Computed values

thermal ALD of W on W(110) from WCl6, then (CH3)2NNH2, doses: 10 Pa for 2 s then 100 Pa for 10 s, with 5 s purges / a mean-field microkinetic model on rev-vdW-DF2 (worse than guessing on published processes) (remark: this model missed its lab check; saturation is unsure, as dense layers rebuild the surface; no growth of W, with solid C favoured; that may be false, as this functional puts deposition too far uphill) / net W growth per cycle (400 °C): 0.00 atoms/nm²